Computed values

Within B3LYP, SiGeN2O (Cc) (remark: doubtful: it includes the strain energy of another functional's geometry) is found to have a mixing energy relative to Ge2N2O and Si2N2O in the Imm2 structure of 6.210 meV atom⁻¹.